Computed values

FeCo2PtN (P4/mmm) by HSE (remark: without LO-TO splitting) -> top zone-centre optical mode 697 cm-1